formula	case	functional	remark	migration barrier in the easiest direction minus the bulk's, plus the segregation energy [eV]
diffusion of the Si self-interstitial along the coincidence interface of tetragonal MoSi2(110) with Ti-terminated TiN(111)	4:9 surface unit cells, twist angle 0.1°, in-plane strain in TiN of 0.9% and 0.6%	RPBE	the same calculation in r2SCAN missed its lab check; an idealized interface; may depend on the cell's width	-0.97
diffusion of the Si vacancy along the coincidence interface of tetragonal MoSi2(110) with two sheets of graphene	4:13 surface unit cell match, twist angle 13.9°, graphene strain 2.1% and 1.8%	rev-vdW-DF2	the same calculation in r2SCAN missed its lab check; an idealized interface	-1.07
diffusion of the Si self-interstitial along the (211) twin boundary in C11b WSi2	-	r²SCAN	not checked against measurements	-3.32